First-principles data

Q: What does r²SCAN+rVV10 give for one H2 molecule on free-standing monolayer h-BN with a triangular 16-atom hole (ten B and six N) whose 12 rim atoms are replaced by O (the relaxed defect's two sides differ, and one is called the upper) (remark: r2SCAN+rVV10 missed its lab check on the few such cases measured)?
A: The adsorption energy (in its physisorption well on the upper side, negative if bound) is -0.047 eV.

Task: estimate the BEEF-vdW on rescaled rev-vdW-DF2 geometries result for surface-bound atomic carbon on titanium (0001) (C coverage 1.9 atoms/nm², lowest-energy site) (remark: the same calculation in rev-vdW-DF2 missed its lab check on pure metals; magnetic, but relaxed without spin).
Answer: adsorption energy (C taken from gaseous CH4 minus 2 H2, negative if exothermic) 0.56 eV

Task: estimate the BEEF-vdW on rescaled rev-vdW-DF2 geometries result for surface-bound atomic phosphorus on iridium (100) (P coverage 1.7 atoms/nm², lowest-energy site) (remark: the same calculation in rev-vdW-DF2 missed its lab check on pure metals; the real surface reconstructs, unlike this one; not fully relaxed).
Answer: adsorption energy (P taken from gaseous PH3 minus 3/2 H2, negative if exothermic) -2.88 eV

Q: What does rev-vdW-DF2 give for surface-bound atomic hydrogen on molybdenum (100) (H coverage 1.3 atoms/nm², lowest-energy site) (remark: this method missed its lab check on pure metals)?
A: The adsorption energy (H taken from gaseous ½ H2, negative if exothermic) is -0.73 eV.

Q: What does rev-vdW-DF2 on r²SCAN+rVV10 geometries give for single O₂ molecule + free-standing graphene with an O-substituted divacancy (4 rim atoms replaced by O) (remark: r2SCAN+rVV10 missed its lab check on the few such cases measured)?
A: The adsorption energy (in its physisorption well, negative if bound) is -0.165 eV.

Q: What does r²SCAN+rVV10 on rescaled rev-vdW-DF2 geometries give for atomic B on the Si-terminated MnP-type RhSi(011) surface (in the b < a < c setting, B surface density 1.3 atoms/nm², global-minimum site) (remark: the same calculation in rev-vdW-DF2 missed its lab check on pure metals)?
A: The adsorption energy (B taken from gaseous BH3 minus 3/2 H2, negative if exothermic) is -0.02 eV.

Q: What does RPBE on rescaled rev-vdW-DF2 geometries give for atomic O on the Si-terminated C49-TiSi2(021) surface (axes a < c < b, 1.2 O atoms/nm², most stable site) (remark: the same calculation in rev-vdW-DF2 missed its lab check on pure metals; the real surface would probably be partly covered by its own adatoms)?
A: The adsorption energy (O taken from gaseous H2O minus H2, negative if exothermic) is -0.91 eV.